Relaxed structures from a DFT study of Be on Ga's site at the As core of the perfect 60° dislocation in GaAs (F-43m)

They can include metastable forms and reference structures, such as a clean host or a free molecule. Learned potentials proposed many of the starting structures, and made any amorphous part.

The defect in the dipole's cell (As288BeGa287, charge +1), relaxed in r2SCAN:
576
Lattice="18.9511 -19.7375 -0.8986 22.6495 19.7375 0.508 0 0 16.0337" pbc="T T T"
As 24.821 -0.43 -0.215
As 23.016 -3.704 0.021
Ga 18.342 -2.87 0.002
Ga 25.322 -2.866 0.024
Ga 23.183 -6.167 0.147
As 16.101 -3.734 0.083
Ga 11.631 -3.058 0.11
As 20.648 -16.852 0.209
Ga 23.023 -16.013 0.212
As 23.191 -13.549 0.24
As 25.609 -10.266 0.24
Ga 20.93 -9.446 0.223
As 20.875 -6.985 0.164
As 27.96 -6.915 0.217
Ga 16.272 -6.18 0.214
As 30.34 -3.43 0.197
Ga 16.129 -16.039 0.265
As 16.282 -13.586 0.321
Ga 25.553 -12.755 0.265
Ga 18.582 -12.736 0.263
As 18.626 -10.279 0.262
Ga 27.956 -9.433 0.285
Ga 30.303 -5.987 0.281
Ga 14.082 -9.507 0.382
As 14.033 -7.088 0.384
As 11.791 -10.294 0.504
Ga 32.882 -2.736 0.497
Ga 9.49 -6.343 0.593
As 7.176 -7.032 0.706
As 9.469 -3.933 0.693
As 40.438 -0.434 0.662
As 33.51 -0.316 0.737
Ga 35.921 0.445 0.692
As 36.466 2.868 0.835
Ga 5.181 -2.847 0.866
Ga 1.207 0.449 1.05
Ga 32.14 3.968 1.006
Ga 34.447 7.037 0.956
As 5.774 -0.427 1.052
Ga 8.203 0.408 1.128
As 8.848 2.796 1.15
As 29.904 3.11 1.145
As 32.134 6.356 1.056
Ga 27.568 7.08 1.239
Ga 29.823 10.29 1.154
Ga 11.408 3.487 1.3
As 11.324 6.021 1.276
Ga 13.663 6.937 1.345
As 13.662 9.455 1.288
As 27.531 9.503 1.252
Ga 25.336 13.593 1.334
Ga 25.449 3.748 1.418
As 18.408 6.157 1.421
As 25.319 6.193 1.356
Ga 20.714 6.986 1.411
As 20.673 9.448 1.381
Ga 16.008 10.278 1.358
Ga 22.977 10.284 1.351
As 23.033 12.742 1.377
As 16.069 12.765 1.359
Ga 18.429 13.561 1.399
As 25.513 16.049 1.412
As 14.325 -0.485 1.468
As 16.254 2.848 1.489
As 23.213 2.866 1.515
Ga 18.558 3.691 1.51
As 18.628 16.025 1.458
Ga 21.003 16.866 1.464
Ga 16.595 0.392 1.657
Ga 23.621 0.427 1.748
As 21.363 -0.433 1.771
As 28.272 -0.354 1.785
As 19.517 -3.707 2.029
Ga 14.901 -2.855 2.026
Ga 21.794 -2.875 1.994
As 26.605 -3.653 2.073
Ga 28.951 -2.767 2.13
Ga 30.27 0.904 2.071
Ga 19.54 -16.016 2.221
Ga 22.042 -12.726 2.245
As 22.096 -10.262 2.231
Ga 24.426 -9.447 2.234
As 17.421 -7.001 2.22
As 24.391 -6.972 2.169
Ga 19.701 -6.162 2.158
Ga 26.718 -6.133 2.197
As 12.7 -3.764 2.237
As 17.208 -16.884 2.255
As 19.714 -13.558 2.26
Ga 15.188 -12.74 2.34
As 29.123 -10.312 2.309
Ga 17.487 -9.45 2.269
As 31.48 -6.881 2.317
Ga 12.852 -6.202 2.347
As 15.211 -10.307 2.368
Ga 10.642 -9.507 2.521
Ga 33.859 -6.118 2.459
As 34.021 -3.634 2.508
As 10.614 -7.099 2.575
Ga 36.459 -2.86 2.569
Ga 6.083 -6.203 2.74
As 36.981 -0.43 2.685
Ga 39.364 0.42 2.676
As 6.179 -3.768 2.838
Ga 8.478 -3.074 2.778
Ga 32.575 0.73 2.784
Ga 35.466 3.788 2.859
As 35.544 6.21 2.938
As 2.306 -0.41 3.035
As 33.175 3.086 2.979
As 9.103 -0.718 3.097
Ga 4.692 0.444 3.065
As 5.216 2.874 3.107
Ga 31 7.121 3.082
As 30.97 9.525 3.136
Ga 7.657 3.638 3.156
Ga 28.764 3.907 3.166
As 7.765 6.124 3.176
As 28.722 6.316 3.225
Ga 10.144 6.899 3.259
As 24.118 9.46 3.347
Ga 12.492 10.326 3.272
Ga 26.399 10.309 3.273
As 26.435 12.748 3.319
As 12.684 2.728 3.358
As 26.6 2.918 3.429
As 14.886 6.137 3.375
As 21.885 6.164 3.419
Ga 17.214 6.977 3.412
Ga 24.164 7.01 3.363
As 17.185 9.452 3.371
Ga 19.515 10.27 3.385
As 19.578 12.735 3.4
Ga 21.907 13.568 3.392
Ga 24.443 16.896 3.433
Ga 13.187 0.263 3.461
As 19.765 2.865 3.538
Ga 15.002 3.655 3.454
Ga 22.041 3.707 3.504
As 22.109 16.027 3.455
As 17.857 -0.432 3.714
Ga 20.13 0.417 3.719
Ga 27.042 0.502 3.737
As 24.821 -0.428 3.795
As 23.014 -3.701 4.028
Ga 18.312 -2.863 3.996
Ga 25.321 -2.865 4.032
As 16.065 -3.722 4.056
As 20.654 -16.854 4.215
Ga 23.031 -16.02 4.217
As 23.195 -13.554 4.248
As 25.611 -10.271 4.25
Ga 20.93 -9.444 4.23
As 20.875 -6.983 4.17
As 27.961 -6.918 4.226
Ga 16.256 -6.167 4.209
Ga 23.182 -6.164 4.155
As 30.339 -3.431 4.205
Ga 16.129 -16.04 4.271
As 16.284 -13.588 4.326
Ga 25.558 -12.762 4.276
Ga 18.582 -12.733 4.269
As 18.627 -10.276 4.268
Ga 27.957 -9.437 4.295
As 13.997 -7.029 4.337
Ga 30.303 -5.988 4.29
Ga 11.657 -3.016 4.343
Ga 14.064 -9.461 4.361
As 11.184 -0.639 4.408
As 11.785 -10.278 4.503
Ga 32.88 -2.736 4.505
Ga 9.474 -6.358 4.614
As 7.165 -7.044 4.722
As 9.485 -3.972 4.737
As 40.45 -0.436 4.666
As 33.508 -0.316 4.744
Ga 35.918 0.445 4.698
As 36.466 2.868 4.841
Ga 5.186 -2.852 4.873
Ga 1.227 0.446 5.048
Ga 32.141 3.973 5.013
Ga 34.446 7.05 4.958
As 5.749 -0.439 5.076
Ga 8.175 0.35 5.092
As 32.134 6.363 5.062
As 8.84 2.759 5.164
As 29.906 3.112 5.152
Ga 27.564 7.077 5.247
Ga 29.817 10.283 5.164
Ga 11.372 3.47 5.314
As 11.323 6.013 5.287
As 13.662 9.453 5.298
As 27.526 9.499 5.261
Ga 25.339 13.592 5.341
Ga 25.445 3.745 5.426
As 18.41 6.16 5.429
As 25.315 6.191 5.364
Ga 13.66 6.935 5.355
Ga 20.716 6.988 5.419
As 20.675 9.449 5.388
Ga 16.008 10.278 5.366
Ga 22.979 10.285 5.359
As 23.036 12.742 5.385
As 16.069 12.765 5.368
Ga 18.43 13.561 5.407
As 25.518 16.046 5.419
As 16.258 2.846 5.499
As 23.209 2.864 5.523
Ga 18.56 3.696 5.519
As 18.631 16.025 5.466
Ga 21.008 16.867 5.47
As 14.441 -0.52 5.615
Ga 16.678 0.399 5.7
As 21.341 -0.433 5.768
As 28.273 -0.353 5.793
Ga 23.605 0.424 5.75
As 19.504 -3.706 6.022
Ga 21.783 -2.873 5.996
As 26.605 -3.652 6.08
Ga 14.939 -2.916 6.071
Ga 28.951 -2.766 6.138
Ga 30.271 0.907 6.081
Ga 19.54 -16.015 6.224
Ga 22.041 -12.725 6.248
As 22.096 -10.261 6.236
Ga 24.426 -9.446 6.24
As 17.411 -6.995 6.216
As 24.39 -6.971 6.175
Ga 19.693 -6.16 6.16
Ga 26.718 -6.133 6.204
As 17.209 -16.886 6.259
As 19.713 -13.557 6.265
Ga 15.184 -12.73 6.334
As 15.201 -10.293 6.345
As 29.122 -10.318 6.321
Ga 17.482 -9.446 6.271
As 31.479 -6.884 6.326
As 12.761 -3.865 6.328
Ga 12.874 -6.278 6.378
Ga 10.639 -9.52 6.534
Ga 33.857 -6.119 6.467
As 34.019 -3.635 6.515
As 10.614 -7.119 6.588
Ga 36.456 -2.86 6.574
As 36.978 -0.431 6.688
Ga 39.361 0.42 6.673
Ga 6.077 -6.206 6.753
Ga 8.47 -3.083 6.793
Ga 32.577 0.732 6.791
As 6.17 -3.772 6.854
Ga 35.466 3.791 6.863
As 35.542 6.214 6.939
As 33.176 3.088 6.984
As 9.082 -0.723 7.149
As 2.297 -0.411 7.052
Ga 4.68 0.44 7.078
As 5.212 2.869 7.12
Ga 30.998 7.114 7.09
As 30.966 9.517 7.145
Ga 7.657 3.618 7.164
Ga 28.762 3.904 7.174
As 7.766 6.11 7.188
As 28.719 6.312 7.233
Ga 10.145 6.89 7.271
Ga 12.491 10.323 7.282
Ga 26.397 10.307 7.282
As 26.43 12.744 7.329
As 12.674 2.715 7.367
As 26.598 2.916 7.436
As 14.883 6.129 7.384
As 21.884 6.163 7.428
Ga 17.212 6.972 7.42
Ga 24.163 7.009 7.372
As 17.184 9.449 7.379
As 24.116 9.459 7.356
Ga 19.514 10.267 7.393
As 19.578 12.733 7.407
Ga 21.907 13.567 7.399
Ga 24.446 16.894 7.44
Ga 13.16 0.26 7.523
As 19.766 2.863 7.548
Ga 14.999 3.646 7.463
Ga 22.041 3.707 7.513
As 22.11 16.025 7.464
Ga 20.151 0.417 7.744
Ga 27.037 0.5 7.742
As 17.885 -0.439 7.755
As 24.814 -0.429 7.798
As 23.009 -3.702 8.03
Ga 18.337 -2.873 8.014
Ga 25.317 -2.865 8.037
As 16.098 -3.741 8.097
As 20.647 -16.852 8.221
Ga 23.022 -16.011 8.22
Ga 20.927 -9.444 8.235
As 20.871 -6.983 8.173
As 27.961 -6.918 8.234
Ga 16.27 -6.186 8.229
Ga 23.178 -6.165 8.16
As 30.339 -3.431 8.213
Ga 16.128 -16.039 8.273
As 16.281 -13.585 8.323
As 23.19 -13.548 8.253
Ga 25.554 -12.758 8.279
Ga 18.581 -12.733 8.274
As 18.623 -10.275 8.271
As 25.609 -10.269 8.255
Ga 27.957 -9.438 8.303
Ga 30.303 -5.988 8.298
Ga 14.079 -9.51 8.37
As 14.028 -7.092 8.351
Ga 11.658 -3.06 8.358
As 11.788 -10.294 8.511
Ga 32.881 -2.736 8.513
As 11.171 -0.689 8.461
Ga 9.474 -6.38 8.625
As 7.163 -7.055 8.731
As 9.479 -3.994 8.749
As 40.429 -0.435 8.67
Ga 35.922 0.446 8.705
As 33.51 -0.316 8.751
As 36.466 2.87 8.847
Ga 5.177 -2.855 8.884
Ga 1.193 0.451 9.047
Ga 32.14 3.967 9.021
Ga 34.446 7.037 8.967
As 5.728 -0.441 9.103
Ga 8.163 0.335 9.141
As 32.133 6.355 9.07
As 8.83 2.745 9.189
As 29.905 3.107 9.159
Ga 29.815 10.274 9.172
Ga 11.361 3.443 9.332
As 11.322 5.995 9.301
Ga 27.563 7.073 9.255
As 13.66 9.447 9.307
As 27.523 9.493 9.27
Ga 25.446 3.744 9.435
As 18.406 6.154 9.438
As 25.314 6.189 9.372
Ga 13.657 6.926 9.365
Ga 20.713 6.984 9.428
As 20.671 9.445 9.397
Ga 16.005 10.274 9.375
Ga 22.975 10.281 9.367
As 23.03 12.739 9.394
As 16.066 12.762 9.376
Ga 18.427 13.559 9.414
Ga 25.334 13.588 9.35
As 25.511 16.041 9.431
As 16.251 2.835 9.51
As 23.211 2.863 9.531
Ga 18.557 3.689 9.528
As 18.624 16.023 9.472
Ga 20.997 16.865 9.473
As 14.413 -0.532 9.693
Ga 16.667 0.386 9.723
As 21.357 -0.435 9.787
As 28.27 -0.356 9.799
Ga 23.616 0.424 9.763
As 19.522 -3.711 10.038
Ga 21.797 -2.876 10.008
As 26.603 -3.653 10.086
Ga 14.957 -2.925 10.102
Ga 28.949 -2.768 10.144
Ga 30.27 0.901 10.084
Ga 19.537 -16.015 10.233
As 22.092 -10.26 10.244
Ga 24.422 -9.446 10.247
As 17.423 -7.004 10.235
As 24.387 -6.971 10.181
Ga 19.702 -6.166 10.172
Ga 26.716 -6.133 10.211
As 17.204 -16.881 10.268
As 19.71 -13.556 10.273
Ga 15.19 -12.751 10.344
Ga 22.038 -12.725 10.257
As 29.122 -10.321 10.328
Ga 17.487 -9.455 10.284
As 31.479 -6.884 10.334
As 12.798 -3.945 10.296
As 15.214 -10.322 10.358
Ga 12.889 -6.35 10.373
Ga 10.64 -9.543 10.542
Ga 33.857 -6.12 10.476
As 34.019 -3.635 10.524
As 10.614 -7.144 10.597
Ga 36.457 -2.86 10.584
As 36.978 -0.429 10.699
Ga 39.361 0.423 10.688
Ga 6.075 -6.217 10.759
Ga 8.472 -3.117 10.806
Ga 32.575 0.729 10.799
As 6.165 -3.78 10.863
Ga 35.466 3.785 10.873
As 35.543 6.207 10.95
As 2.249 -0.409 11.048
As 33.175 3.084 10.994
Ga 4.605 0.462 11.057
As 5.198 2.877 11.122
Ga 30.996 7.104 11.098
As 9.039 -0.75 11.244
Ga 7.645 3.635 11.173
Ga 28.762 3.898 11.182
As 7.759 6.122 11.192
As 28.718 6.306 11.241
As 30.964 9.505 11.152
Ga 10.142 6.886 11.278
Ga 12.49 10.322 11.289
Ga 26.394 10.302 11.29
As 26.426 12.74 11.338
As 12.668 2.709 11.413
As 26.598 2.913 11.444
As 14.88 6.124 11.395
As 21.883 6.162 11.437
Ga 17.21 6.968 11.43
Ga 24.162 7.007 11.38
As 17.181 9.445 11.388
As 24.113 9.456 11.364
Ga 19.51 10.264 11.401
As 19.572 12.73 11.416
Ga 21.9 13.564 11.407
Ga 24.421 16.892 11.44
Ga 15.006 3.642 11.483
Ga 22.042 3.706 11.521
As 22.093 16.023 11.469
As 19.767 2.862 11.557
Ga 13.342 0.325 11.71
As 17.89 -0.441 11.769
As 24.821 -0.431 11.809
Ga 20.156 0.417 11.755
Ga 27.042 0.498 11.752
As 23.015 -3.704 12.044
Ga 18.352 -2.873 12.024
Ga 25.322 -2.867 12.048
As 16.113 -3.74 12.116
As 20.645 -16.851 12.232
Ga 23.019 -16.013 12.231
Ga 20.929 -9.446 12.247
As 20.875 -6.986 12.187
As 27.959 -6.916 12.24
Ga 16.276 -6.19 12.243
Ga 23.182 -6.167 12.171
As 30.338 -3.431 12.221
Ga 16.128 -16.039 12.288
As 16.281 -13.586 12.343
As 23.189 -13.548 12.263
Ga 25.551 -12.754 12.288
Ga 18.581 -12.736 12.286
As 18.625 -10.279 12.285
As 25.607 -10.266 12.263
Ga 27.955 -9.434 12.308
Ga 30.302 -5.987 12.306
Ga 11.708 -3.318 12.35
Ga 14.089 -9.536 12.379
As 14.046 -7.124 12.355
As 11.305 -0.92 12.38
As 11.79 -10.3 12.524
Ga 32.881 -2.736 12.522
Ga 9.467 -6.426 12.636
As 7.152 -7.074 12.738
As 40.434 -0.434 12.686
Ga 35.92 0.446 12.716
As 9.461 -4.041 12.761
As 33.508 -0.316 12.761
Ga 5.145 -2.854 12.873
As 36.465 2.868 12.858
Ga 32.14 3.965 13.03
Ga 34.447 7.032 12.978
As 5.635 -0.421 13.064
Ga 7.997 0.387 13.117
Ga 1.202 0.451 13.072
As 32.133 6.353 13.08
As 8.808 2.752 13.185
As 29.904 3.107 13.169
Ga 29.809 10.256 13.179
As 11.317 5.996 13.312
Ga 27.561 7.066 13.263
As 13.659 9.446 13.315
As 27.517 9.485 13.278
Ga 11.386 3.449 13.398
Ga 25.445 3.741 13.443
As 18.408 6.157 13.448
As 25.312 6.185 13.381
Ga 13.655 6.925 13.378
Ga 20.715 6.986 13.437
As 20.671 9.446 13.406
Ga 16.005 10.273 13.384
Ga 22.975 10.281 13.376
As 23.026 12.738 13.401
As 16.066 12.762 13.385
Ga 18.427 13.559 13.424
Ga 25.327 13.588 13.356
As 25.487 16.044 13.429
As 16.26 2.842 13.527
As 23.21 2.861 13.54
Ga 18.562 3.694 13.538
As 18.626 16.023 13.483
Ga 21 16.867 13.488
Ga 16.693 0.396 13.74
As 14.422 -0.456 13.846
As 21.36 -0.436 13.796
As 28.273 -0.356 13.81
Ga 23.618 0.423 13.771
Ga 21.798 -2.877 14.02
As 19.523 -3.711 14.054
As 26.605 -3.653 14.097
Ga 14.968 -2.881 14.094
Ga 30.271 0.902 14.097
Ga 19.538 -16.016 14.246
As 17.424 -7.007 14.248
As 24.39 -6.971 14.193
Ga 19.703 -6.166 14.184
Ga 26.718 -6.133 14.22
Ga 28.951 -2.768 14.154
As 17.206 -16.883 14.28
As 19.711 -13.557 14.285
Ga 22.039 -12.725 14.268
As 22.094 -10.261 14.255
As 29.12 -10.311 14.334
Ga 17.487 -9.457 14.296
Ga 24.424 -9.446 14.257
As 31.479 -6.882 14.341
As 12.871 -4.024 14.313
Ga 15.188 -12.74 14.364
As 15.208 -10.308 14.389
Ga 12.921 -6.416 14.392
Ga 33.858 -6.118 14.484
As 34.019 -3.634 14.533
Ga 10.639 -9.546 14.556
As 10.625 -7.146 14.609
Ga 36.457 -2.86 14.594
As 36.978 -0.43 14.71
Ga 39.36 0.422 14.701
Ga 6.06 -6.23 14.762
Ga 8.391 -3.121 14.775
Ga 32.576 0.729 14.81
As 6.108 -3.795 14.851
As 11.265 -0.793 14.943
Ga 35.467 3.786 14.884
As 33.175 3.085 15.004
As 35.544 6.208 14.963
As 8.86 -0.713 15.093
As 2.279 -0.408 15.072
Ga 4.65 0.457 15.108
As 5.2 2.881 15.136
Ga 30.996 7.105 15.109
Ga 7.641 3.641 15.173
Ga 28.761 3.901 15.191
As 7.759 6.127 15.2
As 30.964 9.507 15.163
As 28.718 6.308 15.25
Ga 10.14 6.901 15.283
Ga 12.491 10.326 15.296
Ga 26.391 10.298 15.298
As 26.415 12.734 15.344
As 12.68 2.616 15.416
As 14.878 6.117 15.4
As 21.884 6.162 15.445
Ga 17.206 6.966 15.438
Ga 24.163 7.006 15.389
As 17.181 9.444 15.396
As 24.111 9.454 15.372
Ga 19.511 10.265 15.41
As 19.575 12.731 15.425
Ga 21.903 13.566 15.417
As 26.597 2.914 15.454
Ga 14.969 3.627 15.488
Ga 22.043 3.707 15.53
As 22.102 16.025 15.482
Ga 24.435 16.895 15.46
Be 13.2 0.386 15.553
As 19.77 2.864 15.565
As 17.904 -0.436 15.781
Ga 20.164 0.42 15.765
Ga 27.042 0.499 15.761
